bare CoSi2(111), ending in a Si-Co-Si trilayer, ordered monolayer of the carboxylic acid C9H18O2 (R-COOH → RCOO* + ½ H2, R = octyl) / optB88-vdW on rev-vdW-DF2 geometries (remark: not checked against measurements; a small difference, which magnifies errors) / reaction energy per added molecule (on going from 3.28 to 4.10 per nm², negative if favourable) -3.2 eV
bare wurtzite ZnO(10-10), ordered monolayer of the alcohol C8H18O (R-OH → RO* + H*, R = octyl, H* on a surface anion) / r2SCAN+rVV10 on rev-vdW-DF2 geometries (remark: not checked against measurements; a small difference, which magnifies errors; at one density or more, protons moved, so the layer isn't quite the equation's product) / reaction energy per added molecule (on going from 2.98 to 3.98 per nm², negative if favourable) -2.1 eV / reaction energy per added molecule (on going from 3.98 to 4.47 per nm², negative if favourable) -1.9 eV